crystal; symmetry; system; functional; result
ordered Mg0.2Cd0.4Zn0.4O; I-4m2; +1.6% equibiaxial strain in (001), other strain components zero; DFT-PBEsol; "lowest photon energy hν with α ≥ 10 μm⁻¹ 2.096 eV; reflectance at 589 nm 14.48 %; refractive index n (λ = 589 nm) 2.094; k (589 nm) 0.470; refractive index n (λ = 193 nm) 1.968; k (193 nm) 0.653"
ordered MgSn0.75Ge0.25As2; P1; -; DFT (r2SCAN); me* 0.10 m_e